Calculated properties

At the RPBE on r2SCAN geometries level, an extra V atom in amorphous MoN (relaxed from the largest voids, mean over sites) (remark: not checked against measurements; a learned potential made the glass) shows a solution energy (against bulk V) of -0.75 eV.
According to PBEsol on r2SCAN geometries, Co on Si's site in RuSi (Pm-3m) (remark: not checked against measurements; a structure wasn't relaxed in its final electronic state; may not be converged with the cell's size) has a solution energy (against bulk Co and bulk Si) of 1.47 eV.
At the r²SCAN level, Rh at an interstitial site (Rhᵢ) in MoSi₂ (molybdenum disilicide) (I4/mmm) (remark: not checked against measurements; may not be converged with the cell's size) shows a solution energy (against bulk Rh) of 3.78 eV.
At the r2SCAN+rVV10 level, one NH3 molecule in Si₅₂N₅₆H₁₆ supercell representing Si-rich amorphous SiN:H with 13 at% H (most favorable site in one cell, center to nearest glass atom 1.93 Å before insertion, shortest contact after insertion 1.88 Å for N–H) (remark: not checked against measurements; the glass is a bond-switching model; for the intact gas, which may also react with the glass) shows a solution energy (from the free gas, negative if bound) of -0.62 eV and a zero-point correction to the solution energy of 0.08 eV.
According to r2SCAN+rVV10 on r2SCAN geometries, interstitially incorporated Ni in amorphous La₂Si₂O₇ (charge +1, Fermi level at the gap centre, ⟨lowest-energy site⟩ averaged over the simulation cells) (remark: not checked against measurements; a learned potential made the glass; the glass settled further in some cells) has a solution energy (against bulk Ni) of 0.72 eV and a solution energy (against a free Ni atom) of -4.12 eV.
According to r²SCAN, an extra Mo atom in hydrogenated amorphous carbon (a-C:H) with 36% H (charge 0, mean over cells' lowest sites) (remark: not checked against measurements; the glass is a bond-switching model; an electronic state is unsure) has a solution energy (against bulk Mo) of 1.91 eV.
According to r²SCAN, F trapped at a vacancy of Mo in MoN (Pnma) (F next to 2 Mo and 3 N, host N displaced off the lattice sites, including the vacancy's formation, F taken from HF with release of H2, removed Mo referred to the pure element) (remark: not checked against measurements; the defect's cell may have distorted, which slightly raises its energy) has a solution energy (without zero-point energy) of 3.25 eV and a solution energy (with zero-point energy) of 3.21 eV.
At the optB86b-vdW on r2SCAN geometries level, Au on N's site in Ta4N5 (I4/m) (the lowest of the inequivalent sites) (remark: not checked against measurements) shows a solution energy (against bulk Au and N2) of 5.15 eV.
At the r²SCAN level, Cl at an interstitial site (Clᵢ) in RhSi (rhodium silicide) (Pnma) (lowest-energy site, Cl kicks out Si and occupies its site, Cl coordinated by 4 Rh and 3 Si, host Si displaced off-lattice, Cl referenced to gas-phase Cl₂) (remark: not checked against measurements) shows a solution energy (without zero-point energy) of 4.97 eV and a solution energy (with zero-point energy) of 5.01 eV.
According to RPBE on r2SCAN geometries, Sb at the Zr position (Sb_{Zr}) in ZrN (zirconium nitride) (Fm3̄m) (chemical-potential range limited by precipitation of the pure elements or by vacancies forming spontaneously, without other compounds as competing phases) (remark: not checked against measurements) has a solution energy (Zr-rich, Sb from bulk Sb) of 6.22 eV and a solution energy (N-rich, Sb from bulk Sb) of 4.25 eV.
At the PBEsol on r2SCAN geometries level, interstitially incorporated K in amorphous Ru₇₂B₂₈ (atom relaxed after insertion at the largest voids, unweighted mean over sites) (remark: not checked against measurements; a learned potential made the glass) shows a solution energy (against bulk K) of 4.77 eV.
At the PBEsol on r2SCAN geometries level, Mn at the Ru position (Mn_{Ru}) in RuTi (Pm3̄m) (chemical-potential range limited by precipitation of the pure elements or by vacancies forming spontaneously, without other compounds as competing phases) (remark: not checked against measurements) shows a solution energy (Ru-rich, Mn from bulk Mn) of 0.64 eV and a solution energy (Ti-rich, Mn from bulk Mn) of -0.87 eV.
At the PBE0-D3(BJ) on r2SCAN+rVV10 geometries level, one triplet O2 molecule in amorphous HfAl₂O₅ network (most stable site in a single supercell, center 2.19 Å from the nearest unperturbed host atom, shortest guest–host distance d(O–O) = 2.51 Å) (remark: not checked against measurements; a learned potential made the glass; the search can miss sites where the gas takes an electron or reacts) shows a solution energy (from the free gas, negative if bound) of 0.81 eV.
At the PBEsol on r2SCAN geometries level, Pd at the N position (Pd_{N}) in NbN (niobium nitride) (P6̄m2) (remark: not checked against measurements) shows a solution energy (against bulk Pd and N2) of 9.29 eV.
According to HSE06 on r2SCAN geometries, an additional iridium atom in an a-C:H matrix with 36 atomic percent hydrogen (charge +1, Fermi level at the gap centre, ⟨lowest-energy site⟩ averaged over the simulation cells) (remark: not checked against measurements; the glass is a bond-switching model; charge or spin leaves the guest in some cells) has a solution energy (against a free Ir atom) of -3.28 eV.
According to PBEsol on r2SCAN geometries, Be on C's site in Ta2C (P-3m1) (remark: not checked against measurements) has a solution energy (against bulk Be and diamond) of 3.54 eV.